Computed values

crystal & case & theory & remark & result \\
\hline
hydroxylated α-cristobalite SiO$_2$(101) (single silanols, 4.9 OH/nm²) & reaction O-ZrCl(OH)2* + H2O → O-Zr(OH)3* + HCl (co-reactant's ligand exchange; following O-H* + ZrCl4 → O-ZrCl3* + HCl and then O-ZrCl3* + H2O → O-ZrCl2(OH)* + HCl and then O-ZrCl2(OH)* + H2O → O-ZrCl(OH)2* + HCl; the grafted Zr is bonded to one O and one OH of the surface), periodic cell with a 1.63 nm² cross section & r2SCAN+rVV10 & the saddle may be that of another motion; charges from the smooth valence density & Bader charge of the reacting Zr atom at the transition state 2.67 e; Bader charge of the reacting Cl atom at the transition state -0.48 e; Bader charge of the reacting O atom at the transition state -1.31 e; Bader charge of the reacting H atom at the transition state 0.42 e \\
hydroxylated h-La$_2$O$_3$(0001) with 10.0 OH/nm² & reaction O-Zr(C5H5)(NMe2)2* + H2O → O-Zr(C5H5)(NMe2)(OH)* + HNMe2 (co-reactant's ligand exchange; following O-H* + ZrCp(NMe2)3 → O-Zr(C5H5)(NMe2)2* + HNMe2; the grafted Zr is bonded to one O and one OH of the surface), 1.20 nm² slab cell & r2SCAN+rVV10 & - & Bader charge of the reacting Zr atom at the transition state 2.45 e; Bader charge of the reacting N atom at the transition state -1.20 e; Bader charge of the reacting O atom at the transition state -1.24 e; Bader charge of the reacting H atom at the transition state 0.55 e \\